At the r²SCAN+SOC level, HfZrCN (space group P3m1) shows a density of states within about 0.4 eV of the Fermi energy of 0.237 states/eV per atom.
At the HSE06 level, a (001)-oriented slab of PtNi2 (about 11 Å thick, with Cu for the outermost Ni) (remark: doubtful: the cells may be in different spin or electronic states, so their differences needn't come from the stated change) shows a net magnetic moment μ of 0.6 Bohr magnetons per atom.
At the r²SCAN level, Cu substituting for Ge in thortveitite-type scandium pyrogermanate (16.7% Cu) shows a total spin moment per cell of 1 μB and a maximum spin magnetic moment on a single atom of 0.385 μB.
According to r²SCAN, the (11-20) surface of trigonal BaFeTeO6 (space group #149) (10.2 Å film) (remark: doubtful) has a net magnetic moment μ of 0.4 Bohr magnetons per atom.
According to PET-OMAD-S (machine-learned potential), monoclinic La5YSb6 (space group #12) has a formation energy from the elements of -1.1 eV atom⁻¹.
According to LDA, Fe substituting for Ni (8-fold site) in rhombohedral Ti3Ni4 (space group #148) (1 in 16) has a density of states within about 0.4 eV of the Fermi energy of 0.917 states/eV per atom.
According to r²SCAN, B substituting for S (6-fold site) in hexagonal trivanadium tetrasulfide (space group #176) (1 in 16) has an a-axis lattice constant of 8.984 Å, a lattice parameter c of 3.255 Å, a mean dopant–neighbour distance over the 6 closest atoms of 2.240 Å and a lattice volume change on a per-atom basis of -1.643 %.
At the HISS level, the (100) surface of tetragonal SrAg2Te2 (space group #139) (8.4 Å film) shows a computed min. direct gap of 1.253 eV.